First-principles data

crystal  symmetry  method  shear modulus [GPa]  Young's modulus [GPa]
Cr3GeN  P-421m, no. 113  r²SCAN  65  167
HfTi4Bi4  I4/m, no. 87  r²SCAN  27  69
Sc3O4Br  Cmcm  r²SCAN  51  137
CeB2C2  P4/mbm, no. 127  GGA-PBEsol  134  321